{"formula": "WSiC2", "sg": "R3m", "xc": "DFT-PBEsol", "remark": "without LO-TO splitting", "highest zone-center phonon frequency [cm-1]": 781}